According to HSE06, Os_Hf in monoclinic HfO2 (spin-polarized, total moment 1 μB at charge state +3 and 2 μB at charge state +2) (remark: the host also self-traps holes; such energies were too low in their lab check) has a vertical photoionisation energy for hole release from charge state +3 of 1.34 eV.

According to HISS, Fe_Ga in monoclinic Ga2O3 (on Ga bonded to 6 O at 2.00 Å on average, magnetization 4 μB per cell at charge +1 and 5 μB per cell at charge 0) (remark: the spin is unsure; the host also self-traps holes; such values missed their lab check) has a vertical photoionisation energy for hole release from charge state +1 of 2.10 eV.

According to DD-r2SCAN, Cr_Si in 4H-SiC (quasi-cubic Si site, spin moment 3 μB in charge state -1 and 4 μB in charge state -2) (remark: such values missed their lab check) has a vertical photoionization energy for electron emission from charge state -2 of 0.65 eV and a vertical luminescence energy for valence-band hole capture, initial defect charge -2 of 2.85 eV.

At the HSE06 level, Au_i in diamond cubic Si [Fd-3m] (spin state with total moment 1 μB for defect charge 0 and 0 μB for defect charge -1, metastable form of the defect at charge 0) (remark: one charge is never the lowest (negative U); such energies were too low in their lab check) shows a vertical photoionization energy for electron emission from charge state -1 of 0.86 eV and a vertical luminescence energy for valence-band hole capture, initial defect charge -1 of 0.28 eV.

According to HSE06, C_O in low quartz (SiO2) (spin state with total moment 1 μB for defect charge +1 and 2 μB for defect charge 0, metastable form of the defect at charge 0) (remark: one charge is never the lowest (negative U); such energies were too low in their lab check) has a vertical photoionization energy for electron emission from charge state 0 of 5.30 eV and a vertical luminescence energy for valence-band hole capture, initial defect charge 0 of 2.52 eV.

At the HSE06 level, P on Si's site next to interstitial H in β-Si3N4 [P63/m] (net spin 0 μB at charge 0 and 1 μB at charge -1) (remark: it has rearranged away from the named sites; one charge is never the lowest (negative U); such energies were too low in their lab check) shows a vertical photoionization energy for electron emission from charge state -1 of 3.33 eV and a vertical luminescence energy for valence-band hole capture, initial defect charge -1 of 2.44 eV.

According to r2SCAN, W_Ga in InGaZnO4 [P2/m] (cation-ordered structure, total magnetic moment 0 μB for q = +3 and 1 μB for q = +2) (remark: such energies were too low in their lab check) has a vertical photoionization energy for electron emission from charge state +2 of 1.29 eV and a vertical luminescence energy for valence-band hole capture, initial defect charge +2 of 0.50 eV.

At the r2SCAN level, Ti_Ga in wurtzite GaN [P63mc] (spin-polarized, total moment 0 μB at charge state +1 and 1 μB at charge state 0) (remark: one charge would lose its carrier to a band; such energies were too low in their lab check) shows a vertical photoionization energy for electron emission from charge state 0 of 0.32 eV and a vertical luminescence energy for valence-band hole capture, initial defect charge 0 of 2.04 eV.

According to r2SCAN, H_i in wurtzite AlN (spin state with total moment 0 μB for defect charge +1 and 1 μB for defect charge 0, metastable form of the defect at charge 0) (remark: one charge is never the lowest (negative U); such energies were too low in their lab check) has a vertical photoionization energy for electron emission from charge state 0 of 2.36 eV and a vertical luminescence energy for valence-band hole capture, initial defect charge 0 of 2.55 eV.

At the HSE06 level, Ge_Zr in baddeleyite (ZrO2) (spin-polarized, total moment 1 μB at charge state +1 and 0 μB at charge state 0) (remark: the host also self-traps holes; such energies were too low in their lab check) shows a vertical photoionisation energy for hole release from charge state +1 of 1.85 eV.

According to r2SCAN, Os_Al in alpha-Al2O3 (spin-polarized, total moment 1 μB at charge state -2 and 0 μB at charge state -3) (remark: one charge is never the lowest (negative U); such energies were too low in their lab check) has a vertical photoionization energy for electron emission from charge state -3 of 3.53 eV and a vertical luminescence energy for valence-band hole capture, initial defect charge -3 of 3.62 eV.

At the HISS level, Pt_Hf in HfZrO4 [Pc] (spin state with total moment 0 μB for defect charge -2 and 1 μB for defect charge -3, metastable form of the defect at charge -3) (remark: one charge is never the lowest (negative U); such values missed their lab check) shows a vertical photoionization energy for electron emission from charge state -3 of 2.60 eV.

At the HISS level, a vacancy of O next to interstitial H in bixbyite In2O3 [Ia-3] (net spin 1 μB at charge +2 and 0 μB at charge +1, in a metastable form at charge +1) (remark: one charge is never the lowest (negative U); the pair isn't bound at some charges; such values missed their lab check) shows a vertical photoionization energy for electron emission from charge state +1 of 1.26 eV.